When NiSbSc (P6_3/mmc) is calculated with r²SCAN, the interband contribution to ε_2 at 3 eV is 9.7 and the interband contribution to ε_2 at 5 eV is 8.6. We ran r²SCAN on CdDy2Pd2 (P4/mbm) and found that its interband contribution to ε_2 at 0.5 eV is 92, its interband contribution to ε_2 at 0.75 eV is 61, its interband contribution to ε_2 at 1 eV is 37, its interband contribution to ε_2 at 1.25 eV is 22, its interband contribution to ε_2 at 1.5 eV is 19 and its interband contribution to ε_2 at 2 eV is 11. We ran r²SCAN on CuTc4Ti5 (P4/mmm) and found that its interband contribution to ε_2 at 3 eV is 28 and its interband contribution to ε_2 at 5 eV is 13. We ran r2SCAN+rVV10 on InLa2Te (Pmmm) and found that its interband contribution to ε_2 at 0.5 eV is 37, its interband contribution to ε_2 at 0.75 eV is 29, its interband contribution to ε_2 at 1 eV is 18, its interband contribution to ε_2 at 1.25 eV is 12, its interband contribution to ε_2 at 1.5 eV is 11 and its interband contribution to ε_2 at 2 eV is 9.2. When PdAu2Bi (F-43m) is calculated with r²SCAN, the interband contribution to ε_2 at 3 eV is 12 and the interband contribution to ε_2 at 5 eV is 6.9. We ran r²SCAN on Ge2SnSr5 (I4/mcm) and found that its interband contribution to ε_2 at 0.5 eV is 2.0, its interband contribution to ε_2 at 0.75 eV is 6.1, its interband contribution to ε_2 at 1 eV is 7.4, its interband contribution to ε_2 at 1.25 eV is 7.1, its interband contribution to ε_2 at 1.5 eV is 11 and its interband contribution to ε_2 at 2 eV is 15. We ran r²SCAN on AlCu3Ge4Y2 (P-4m2) and found that its interband contribution to ε_2 at 0.5 eV is 83, its interband contribution to ε_2 at 0.75 eV is 32, its interband contribution to ε_2 at 1 eV is 27, its interband contribution to ε_2 at 1.25 eV is 24, its interband contribution to ε_2 at 1.5 eV is 27 and its interband contribution to ε_2 at 2 eV is 23. We ran r²SCAN on Mn4NbTi (R3m) and found that its interband contribution to ε_2 at 3 eV is 20 and its interband contribution to ε_2 at 5 eV is 9.6. When Mo8TaW2 (C2/m) is calculated with r²SCAN, the interband contribution to ε_2 at 0.5 eV is 56, the interband contribution to ε_2 at 0.75 eV is 25, the interband contribution to ε_2 at 1 eV is 26, the interband contribution to ε_2 at 1.25 eV is 26, the interband contribution to ε_2 at 1.5 eV is 30 and the interband contribution to ε_2 at 2 eV is 29. When Ag4Si4Sr3 (Immm) is calculated with r²SCAN, the interband contribution to ε_2 at 3 eV is 8.7 and the interband contribution to ε_2 at 5 eV is 6.8. When Li2PtSb (F-43m) is calculated with r²SCAN, the interband contribution to ε_2 at 0.5 eV is 18, the interband contribution to ε_2 at 0.75 eV is 16, the interband contribution to ε_2 at 1 eV is 5.5, the interband contribution to ε_2 at 1.25 eV is 2.9, the interband contribution to ε_2 at 1.5 eV is 2.0 and the interband contribution to ε_2 at 2 eV is 1.2. We ran r²SCAN on Ir2PtZn8 (Cmmm) and found that its interband contribution to ε_2 at 0.5 eV is 66, its interband contribution to ε_2 at 0.75 eV is 46, its interband contribution to ε_2 at 1 eV is 46, its interband contribution to ε_2 at 1.25 eV is 31, its interband contribution to ε_2 at 1.5 eV is 26 and its interband contribution to ε_2 at 2 eV is 17. When LaAg3Si2 (C2/m) is calculated with r²SCAN, the interband contribution to ε_2 at 3 eV is 11 and the interband contribution to ε_2 at 5 eV is 8.1. We ran r²SCAN on La2Pd4InAl (P-3m1) and found that its interband contribution to ε_2 at 3 eV is 10 and its interband contribution to ε_2 at 5 eV is 7.0. We ran r²SCAN on TaNiAu (C2/m) and found that its interband contribution to ε_2 at 3 eV is 20 and its interband contribution to ε_2 at 5 eV is 12. We ran r²SCAN on Ga5InSn4 (P4/mmm) and found that its interband contribution to ε_2 at 3 eV is 5.6 and its interband contribution to ε_2 at 5 eV is 1.6. When Ag5CaIn (I-4m2) is calculated with r²SCAN, the interband contribution to ε_2 at 3 eV is 5.4 and the interband contribution to ε_2 at 5 eV is 4.1. We ran r²SCAN on IrRuScSi (F-43m) and found that its interband contribution to ε_2 at 3 eV is 12 and its interband contribution to ε_2 at 5 eV is 21. When Ge2Mg2NiRu (Ibam) is calculated with r²SCAN, the interband contribution to ε_2 at 0.5 eV is 54, the interband contribution to ε_2 at 0.75 eV is 35, the interband contribution to ε_2 at 1 eV is 22, the interband contribution to ε_2 at 1.25 eV is 19, the interband contribution to ε_2 at 1.5 eV is 23 and the interband contribution to ε_2 at 2 eV is 15. When KNb4O6 (P4/mmm) is calculated with r²SCAN, the interband contribution to ε_2 at 3 eV is 11 and the interband contribution to ε_2 at 5 eV is 7.8. When CuMn2Ti3 (P4/mmm) is calculated with r²SCAN, the interband contribution to ε_2 at 0.5 eV is 57, the interband contribution to ε_2 at 0.75 eV is 40, the interband contribution to ε_2 at 1 eV is 26, the interband contribution to ε_2 at 1.25 eV is 22, the interband contribution to ε_2 at 1.5 eV is 18 and the interband contribution to ε_2 at 2 eV is 13. When Nb5VRu6 (Immm) is calculated with r²SCAN, the interband contribution to ε_2 at 3 eV is 30 and the interband contribution to ε_2 at 5 eV is 15. We ran r²SCAN on HfNb4Ta (C2/m) and found that its interband contribution to ε_2 at 3 eV is 17 and its interband contribution to ε_2 at 5 eV is 18. We ran r²SCAN on AuIn4Pd2Rh (R-3m) and found that its interband contribution to ε_2 at 0.5 eV is 38, its interband contribution to ε_2 at 0.75 eV is 16, its interband contribution to ε_2 at 1 eV is 19, its interband contribution to ε_2 at 1.25 eV is 17, its interband contribution to ε_2 at 1.5 eV is 13 and its interband contribution to ε_2 at 2 eV is 11. We ran r²SCAN on Al12Ga6Zn (R-3) and found that its interband contribution to ε_2 at 3 eV is 8.6 and its interband contribution to ε_2 at 5 eV is 1.7. When As3La2Ni4P (P-4m2) is calculated with r²SCAN, the interband contribution to ε_2 at 3 eV is 11 and the interband contribution to ε_2 at 5 eV is 8.5. We ran r²SCAN on B6Cr2Th (Immm) and found that its interband contribution to ε_2 at 0.5 eV is 71, its interband contribution to ε_2 at 0.75 eV is 66, its interband contribution to ε_2 at 1 eV is 49, its interband contribution to ε_2 at 1.25 eV is 33, its interband contribution to ε_2 at 1.5 eV is 27 and its interband contribution to ε_2 at 2 eV is 18. We ran r²SCAN on RhSr2Zn3 (Pmm2) and found that its interband contribution to ε_2 at 3 eV is 6.3 and its interband contribution to ε_2 at 5 eV is 2.5. We ran r²SCAN on Ga3In2Mg4 (C2/m) and found that its interband contribution to ε_2 at 3 eV is 7.5 and its interband contribution to ε_2 at 5 eV is 1.5. When Eu2GaO3F (P4/nmm) is calculated with r²SCAN, the interband contribution to ε_2 at 0.5 eV is 1.9, the interband contribution to ε_2 at 0.75 eV is 1.1, the interband contribution to ε_2 at 1 eV is 0.82, the interband contribution to ε_2 at 1.25 eV is 0.80, the interband contribution to ε_2 at 1.5 eV is 0.94 and the interband contribution to ε_2 at 2 eV is 2.7. When Ag2Au9Zn4 (P-3m1) is calculated with r²SCAN, the interband contribution to ε_2 at 3 eV is 4.2 and the interband contribution to ε_2 at 5 eV is 4.3. When MgPdZn2 (I4/mmm) is calculated with r²SCAN, the interband contribution to ε_2 at 0.5 eV is 5.7, the interband contribution to ε_2 at 0.75 eV is 10, the interband contribution to ε_2 at 1 eV is 15, the interband contribution to ε_2 at 1.25 eV is 31, the interband contribution to ε_2 at 1.5 eV is 30 and the interband contribution to ε_2 at 2 eV is 20.